{"compound": "Rb2Tb2ZrS6", "space_group": "C2/m", "method": "r²SCAN+rVV10", "ΔE(VB1–VB2) [eV]": 0.00}
{"compound": "KLi2VS4", "space_group": "Ama2", "method": "r²SCAN+rVV10", "ΔE(VB1–VB2) [eV]": 0.55}
{"compound": "K3La2SmS6", "space_group": "C2/m", "method": "r²SCAN+rVV10", "ΔE(VB1–VB2) [eV]": 0.00}
{"compound": "BaYCuTe3", "space_group": "P2_1/m", "method": "r²SCAN+rVV10", "ΔE(VB1–VB2) [eV]": 0.09}
{"compound": "GST-124 (GeSb2Te4)", "space_group": "R3m", "method": "r²SCAN+rVV10", "ΔE(VB1–VB2) [eV]": 0.51}
{"compound": "Rb2Pm2HfTe6", "space_group": "C2/m", "method": "r²SCAN+rVV10", "ΔE(VB1–VB2) [eV]": 0.00}
{"compound": "Rb2(SH)I", "space_group": "P21/m", "method": "r²SCAN+rVV10", "ΔE(VB1–VB2) [eV]": 0.01}
{"compound": "Rb3ScSb2", "space_group": "Ibam", "method": "r²SCAN+rVV10", "ΔE(VB1–VB2) [eV]": 0.49}
{"compound": "La3YN4", "space_group": "P2/c", "method": "r2SCAN", "ΔE(VB1–VB2) [eV]": 0.00}
{"compound": "SmYO2(O2)", "space_group": "Cm", "method": "r2SCAN", "ΔE(VB1–VB2) [eV]": 0.55}
{"compound": "Bi2Ge3Te6", "space_group": "R-3m", "method": "r²SCAN+rVV10", "ΔE(VB1–VB2) [eV]": 0.07}
{"compound": "Zr(O2)(SO4)", "space_group": "Pnma", "method": "r2SCAN", "ΔE(VB1–VB2) [eV]": 0.00}
{"compound": "C4H12O6P2", "space_group": "P-1", "method": "r²SCAN+rVV10", "ΔE(VB1–VB2) [eV]": 0.08}
{"compound": "Ba8Te4Se3S", "space_group": "R-3m", "method": "r²SCAN+rVV10", "ΔE(VB1–VB2) [eV]": 0.00}
{"compound": "TlErTe2", "space_group": "R-3m", "method": "r²SCAN+rVV10", "ΔE(VB1–VB2) [eV]": 0.91}
{"compound": "orthorhombic CsAgCl2", "method": "r²SCAN+rVV10", "ΔE(VB1–VB2) [eV]": 0.00}